{"compound": "BF6Na3", "space_group": "P2_1/m, no. 11", "method": "r2SCAN, of the electrons alone, at long wavelengths", "n_max − n_min": 0.003, "refr. index": 1.336}
{"compound": "HgS3Zn2", "space_group": "Cmc2_1, no. 36", "method": "r2SCAN, of the electrons alone, at long wavelengths", "n_max − n_min": 0.011, "refr. index": 2.500}
{"compound": "anti-K2NiF4-type OSb2Sr4", "method": "r2SCAN, of the electrons alone, at long wavelengths", "n_max − n_min": 0.093, "refr. index": 2.680}
{"compound": "RbSc(SO4)2", "space_group": "C2/m", "method": "r2SCAN, of the electrons alone, at long wavelengths", "n_max − n_min": 0.054, "refr. index": 1.588, "lab value": "RbSc(SO4)2 (phase not stated): refractive index = 1.549 (single crystal, at 589 nm, least principal value)"}
{"compound": "matlockite-type BrFPb", "method": "HSE06, of the electrons alone, at long wavelengths", "n_max − n_min": 0.259, "refr. index": 2.126}
{"compound": "ScTeCl", "space_group": "C2/m", "method": "r2SCAN, of the electrons alone, at long wavelengths", "n_max − n_min": 0.693, "refr. index": 2.615}
{"compound": "ThNI", "space_group": "P4/nmm", "method": "r2SCAN, of the electrons alone, at long wavelengths", "n_max − n_min": 0.276, "refr. index": 2.363}
{"compound": "BF4K", "space_group": "Cmcm, no. 63", "method": "r2SCAN, of the electrons alone, at long wavelengths", "n_max − n_min": 0.013, "refr. index": 1.312, "lab value": "BF4K (Pnma): size of the birefringence = 0.001; BF4K (avogadrite, Pnma): refractive index = 1.3 (at 589 nm)"}
{"compound": "CuKSe3Zr", "space_group": "Cmcm, no. 63", "method": "r2SCAN, of the electrons alone, at long wavelengths", "n_max − n_min": 1.130}
{"compound": "AuCuH2Se2", "space_group": "P2/c, no. 13", "method": "r2SCAN, of the electrons alone", "n_max − n_min": 0.494, "refr. index": 2.650}
{"compound": "AsGe3Se5Tl", "space_group": "P1, no. 1", "method": "r2SCAN, of the electrons alone", "n_max − n_min": 0.133, "refr. index": 2.980}
{"compound": "AsBeNa", "space_group": "P6_3/mmc, no. 194", "method": "HSE06, of the electrons alone, at long wavelengths", "n_max − n_min": 0.403, "refr. index": 2.654}
{"compound": "LuAgTe2", "space_group": "P3m1", "method": "r2SCAN, of the electrons alone, at long wavelengths", "n_max − n_min": 0.072, "refr. index": 2.956}
{"compound": "H3INNa", "space_group": "P2_1/m, no. 11", "method": "r2SCAN, of the electrons alone, at long wavelengths", "n_max − n_min": 0.034, "refr. index": 1.660}
{"compound": "CuMgP", "space_group": "Pnma, no. 62", "method": "r2SCAN, of the electrons alone, at long wavelengths", "n_max − n_min": 0.106, "refr. index": 3.640}
{"compound": "Ca3AsN", "space_group": "P63/mmc", "method": "r2SCAN, of the electrons alone", "n_max − n_min": 0.327, "refr. index": 2.851}
{"compound": "Mg3P2", "space_group": "R-3c, no. 167", "method": "r2SCAN, of the electrons alone, at long wavelengths", "n_max − n_min": 0.033, "refr. index": 2.713}
{"compound": "HfPdTe2", "space_group": "P3m1, no. 156", "method": "r2SCAN, of the electrons alone, at long wavelengths", "n_max − n_min": 0.714, "refr. index": 3.328}
{"compound": "CdS3Sb", "space_group": "P-1, no. 2", "method": "r2SCAN, of the electrons alone, at long wavelengths", "n_max − n_min": 0.324, "refr. index": 3.120}
{"compound": "CuKS4Y2", "space_group": "Cmcm, no. 63", "method": "r2SCAN, of the electrons alone, at long wavelengths", "n_max − n_min": 0.227, "refr. index": 2.415}
{"compound": "ClNbO4", "space_group": "Cc, no. 9", "method": "r2SCAN, of the electrons alone, at long wavelengths", "n_max − n_min": 0.164, "refr. index": 2.163}
{"compound": "Ag2BGaSe4", "space_group": "Pc, no. 7", "method": "r2SCAN, of the electrons alone, at long wavelengths", "n_max − n_min": 0.083, "refr. index": 2.804}
{"compound": "BiO6Ti2Tl", "space_group": "P4/mmm, no. 123", "method": "r2SCAN, of the electrons alone", "n_max − n_min": 0.041, "refr. index": 2.236}
{"compound": "LiBr3·2H2O", "space_group": "P1, no. 1", "method": "r2SCAN, of the electrons alone", "n_max − n_min": 0.617, "refr. index": 1.804}